Computed values

pristine tungsten (100) surface, one impact of a neutral 15 eV He atom, incident along the normal, on a line that passes 1.86 Å from W at the top and 1.99 Å from W at the top, slab at 0 K, at the moment of the greatest force on the projectile by r2SCAN molecular dynamics (remark: one trajectory, not a mean) -> force on the projectile 45.6 eV/Å, distance from the projectile to the nearest W atom 1.15 Å, depth of the projectile (below the host's highest atom, negative above it) 1.22 Å, kinetic energy of the projectile 0.26 eV